DFT results

formula & symmetry & case & functional & remark & result & lab value \\
\hline
TiZr$_{2}$SSe$_{5}$ & No. 8 & under 0.5 GPa & r2SCAN+D3(BJ) & - & lattice constant a 13.65 Å; lattice constant b 3.682 Å; lattice constant c 8.741 Å; density 5.155 g/cm³; mean distance to the nearest neighbour 2.572 Å; shortest distance from S to its first shell of neighbours 2.428 Å & - \\
ZnCd$_{5}$O$_{6}$ & No. 115 & - & DFT (PBEsol) & - & highest zone-centre vibration of the computed cell 568.4 cm⁻¹ & - \\
RuWHfC & No. 187 & keeping the TiWRuC lattice & DFT (r2SCAN) & - & mean distance to the nearest neighbour 2.254 Å; mean distance from the Hf site to its 3 nearest neighbours 2.184 Å & - \\
CaGa2SiP2N2 & Fmm2 & - & hybrid DFT (HSE06) & - & computed band gap 0.4 eV & - \\
Al$_{2}$In$_{3}$PSb$_{4}$ & No. 160 & under biaxial strain of +3% in the (0001) plane & DFT (r2SCAN) & - & energy relative to the unstrained cell 17.94 meV/atom; mean in-plane stress, positive in tension 2.961 GPa & - \\
La$_{5}$C & No. 166 & - & HSE06+D3(BJ) & - & volume 30 Å³/atom & - \\
AuCs$_{2}$H$_{5}$ & No. 107 & - & DFT (PBEsol) & - & energy of formation -0.2 eV/atom & - \\
Al$_{2}$Ga$_{2}$Te$_{5}$S & No. 8 & - & HSE06+D3(BJ) & doubtful: this method may have relaxed the cell to another structure than the given one & computed band gap 1.0 eV & - \\
orthorhombic tridymite (SiO2) & C2221 & - & hybrid DFT (HSE06) & - & computed band gap 7.4 eV & SiO2 (phase not stated): band gap = 9.0 eV (indirect) \\
Ga$_{2}$Sc$_{4}$CN & No. 164 & - & hybrid DFT (HSE06) & doubtful: it includes the strain energy of another functional's geometry & energy of formation -1.0 eV/atom & - \\
TaV2Mo5 & I4/mmm & on the lattice of TaNb2Mo5 & hybrid DFT (HSE06) & - & computed band gap 0.0 eV & - \\
MgGeAsP & I212121 & - & hybrid DFT (HSE06) & doubtful: it includes the strain energy of another functional's geometry & energy of mixing from MgGeP2 and MgGeAs2 in the I-42d structure 4.925 meV/atom & - \\